Calculated properties

Q: What does SevenNet-0 (machine-learned potential) give for RuCoAl2 [P4/mmm]?
A: The volume per atom is 12.7 Å^3/atom.

Task: estimate the rev-vdW-DF2 result for Sn2Ge2SSe3 [Pm].
Answer: volume per atom 24.8 Å^3/atom

Task: estimate the PBEsol result for NaBiSeTe [P3m1].
Answer: volume per atom 34.6 Å^3/atom

Q: What does PET-OMat-S (machine-learned potential) give for Cd2PI [R3m] (+3% axial strain in the [1-100] direction)?
A: The volume per atom is 34.2 Å^3/atom.

Q: What does PET-OMat-S (machine-learned potential) give for MnFe2Ni3 [Pmma]?
A: The volume per atom is 11.3 Å^3/atom.

Q: What does PBEsol give for Ga4Sb3As [P-43m]?
A: The volume per atom is 27.1 Å^3/atom.

Q: What does PBE+D3(BJ) give for NbSTe [P6_3mc]?
A: The volume per atom is 22.2 Å^3/atom.

Task: estimate the PET-OMat-S (machine-learned potential) result for Sc5In2N7 [R-3m] ((0001) in-plane biaxial strain of +0.75%).
Answer: volume per atom 12.1 Å^3/atom

Task: estimate the CHGNet 0.3.0 (machine-learned potential) result for GeSiO4 [Pmn2_1].
Answer: volume per atom 8.9 Å^3/atom

Q: What does SevenNet-l3i5 (machine-learned potential) give for BaSr2Sn3O9 [P4/mmm]?
A: The volume per atom is 14.2 Å^3/atom.

Q: What does optB88-vdW give for HfSSe [P3m1] (P3m1-type order, 50% pairs of dissimilar atoms)?
A: The volume per atom is 23.6 Å^3/atom.

Task: estimate the r2SCAN+D3(BJ) result for NbWSe4 [P-3m1] ((0001) in-plane biaxial strain of -1.6%).
Answer: volume per atom 20.7 Å^3/atom